Formula	Theory	Bond dissociation enthalpy at 298 K [kJ/mol]	Gibbs energy of reaction at 298 K and 1 bar [kJ/mol]	Gibbs energy of reaction at 500 K and 1 bar [kJ/mol]	Gibbs energy of reaction at 700 K and 1 bar [kJ/mol]
gas-phase reaction SiHMe(OEt)2 → SiMe(OEt)2 + H	ωB97M-V//PBE0-D3(BJ)	405.6	369	344	319